Simulation summary

near-interface N dangling bond back-bonded to three Ga atoms in Al<sub>2</sub>SiO<sub>5</sub>/GaN(0001), 1.1 Å into the GaN from interface 2, the N face, (000-1), of GaN against Al2SiO5, total charge 0, reaction: among the atoms of N• + H2, a step that breaks N-H and forms N-H | DFT-HSE06 (remark: one path at one site in one model; a more direct path may be much lower; the dangling bond's spin starts on another atom; not checked against measurements) | saddle-point energy relative to the neutral dangling bond and H<sub>2</sub> at infinite separation 0.89 eV
N dangling bond (backed by two Si) near the interface of Si<sub>3</sub>N<sub>4</sub> on the polar faces of GaN, 1.8 Å into the amorphous Si3N4 from interface 2, the N face, (000-1), of GaN against Si3N4, total charge 0, reaction: among the atoms of N• + H2, a step that breaks N-H and N-H and forms N-H | DFT-r2SCAN (remark: one path at one site in one model; a more direct path may be much lower; more than one step, with one saddle converged; not checked against measurements) | saddle-point energy relative to the neutral dangling bond and H<sub>2</sub> at infinite separation 0.13 eV
near-interface N dangling bond back-bonded to three Ga atoms in Al<sub>2</sub>O<sub>3</sub>/Al<sub>0.25</sub>Ga<sub>0.75</sub>N(0001), 1.0 Å into the Al0.25Ga0.75N from interface 2, the N face, (000-1), of Al0.25Ga0.75N against Al2O3, total charge 0, reaction: N• + H2 → N-H + H | HISS (remark: one path at one site in one model; a doubtful saddle; no saddle lies above both ends; not checked against measurements) | saddle-point energy relative to the neutral dangling bond and H<sub>2</sub> at infinite separation 0.52 eV
near-interface N dangling bond with three Ga back bonds for SiO<sub>2</sub> on polar-oriented GaN, 0.9 Å into the GaN from interface 2, the N face, (000-1), of GaN against SiO2, total charge 0, reaction: N• + H2 → N-H + H | r²SCAN+rVV10 (remark: one path at one site in one model; a higher saddle may be missing; not checked against measurements) | saddle-point energy relative to the neutral dangling bond and H<sub>2</sub> at infinite separation 1.00 eV
N dangling bond (backed by two Si) near the interface of Si<sub>2</sub>N<sub>2</sub>O on Si(001), 4.6 Å into the amorphous Si2N2O from interface 1, total charge 0, reaction: N• + H2 → N-H + H | DFT-HSE06 (remark: one path at one site in one model; not checked against measurements) | saddle-point energy relative to the neutral dangling bond and H<sub>2</sub> at infinite separation 0.65 eV | final-state energy on the reaction path, measured from the unreacted neutral dangling bond and isolated H<sub>2</sub> 0.12 eV | ΔE of reaction, isolated reactants to isolated products -0.12 eV
•Si≡O3 defect near the interface of SiO<sub>2</sub> on Si-strained Si<sub>0.75</sub>Ge<sub>0.25</sub>(110), 4.3 Å into the amorphous SiO2 from interface 2, total charge 0, reaction: Si• + H2 → Si-H + H | DFT-HSE06 (remark: one path at one site in one model; this method missed its lab check) | saddle-point energy relative to the neutral dangling bond and H<sub>2</sub> at infinite separation 0.60 eV | ΔE of reaction, isolated reactants to isolated products 0.28 eV
Si dangling bond back-bonded to three C atoms near the interface of SiO<sub>2</sub> on the polar faces of 4H-SiC (model 3), 0.6 Å into the 4H-SiC from interface 1, the Si face, (0001), of 4H-SiC against SiO2, total charge 0, reaction: Si• + H2 → Si-H + H | LC-ωPBE (remark: one path at one site in one model; the released atom ends up bonded, not free; the same calculation in HSE06 missed its lab check) | saddle-point energy relative to the neutral dangling bond and H<sub>2</sub> at infinite separation 0.91 eV | final-state energy on the reaction path, measured from the unreacted neutral dangling bond and isolated H<sub>2</sub> -1.83 eV | ΔE of reaction, isolated reactants to isolated products 0.56 eV
a Si dangling bond (backed by two Si and one O) near the interface of HfO2/nitrided SiO2 on Si(001), 0.4 Å into the Si from interface 4, the lower (001) face of Si against SiO2, total charge 0, reaction: Si• + H2 → Si-H + H | HISS (remark: one path at one site in one model; the released atom ends up bonded, not free; more than one step, with one saddle converged; the same calculation in HSE06 missed its lab check) | saddle-point energy relative to the neutral dangling bond and H<sub>2</sub> at infinite separation 0.97 eV
an N dangling bond (backed by two Ga and one Al) near the interface of Si3N4 on the polar faces of Al0.25Ga0.75N, 1.0 Å into the Al0.25Ga0.75N from interface 2, the N face, (000-1), of Al0.25Ga0.75N against Si3N4, total charge 0, reaction: N• + H2 → N-H + H | r²SCAN+rVV10 (remark: one path at one site in one model; the bonds that change differ from those named; the released atom ends up bonded, not free; an end point may not be fully relaxed; more than one step, with one saddle converged; not checked against measurements) | saddle-point energy relative to the neutral dangling bond and H<sub>2</sub> at infinite separation 0.72 eV
an N dangling bond (backed by two Ga and one Al) near the interface of SiO2 on the polar faces of Al0.25Ga0.75N, 0.8 Å into the Al0.25Ga0.75N from interface 2, the N face, (000-1), of Al0.25Ga0.75N against SiO2, total charge 0, reaction: N• + H2 → N-H + H | LC-ωPBE (remark: one path at one site in one model; not checked against measurements) | saddle-point energy relative to the neutral dangling bond and H<sub>2</sub> at infinite separation 0.69 eV | final-state energy on the reaction path, measured from the unreacted neutral dangling bond and isolated H<sub>2</sub> -0.20 eV | ΔE of reaction, isolated reactants to isolated products -0.53 eV
Ge_2Si≡Ge• centre near the interface of SiO<sub>2</sub> on relaxed Si<sub>0.25</sub>Ge<sub>0.75</sub>(001), 0.5 Å into the Si0.25Ge0.75 from interface 2, total charge 0, reaction: Ge• + H2 → Ge-H + H | DFT-HSE06 (remark: one path at one site in one model; the released atom ends up bonded, not free; this method missed its lab check) | saddle-point energy relative to the neutral dangling bond and H<sub>2</sub> at infinite separation 1.06 eV | final-state energy on the reaction path, measured from the unreacted neutral dangling bond and isolated H<sub>2</sub> 0.03 eV | ΔE of reaction, isolated reactants to isolated products 1.26 eV
Si<sub>4</sub>O<sub>5</sub>N<sub>2</sub> on Si(001), Si dangling bond (backed by three Si, a centre of the Pb family) near the interface, 0.9 Å into the Si from interface 1, total charge 0, reaction: Si• + H2 → Si-H + H | RPBE (remark: one path at one site in one model; the released atom ends up bonded, not free; the same calculation in HSE06 missed its lab check) | saddle-point energy relative to the neutral dangling bond and H<sub>2</sub> at infinite separation 1.09 eV | final-state energy on the reaction path, measured from the unreacted neutral dangling bond and isolated H<sub>2</sub> 0.83 eV | ΔE of reaction, isolated reactants to isolated products 1.55 eV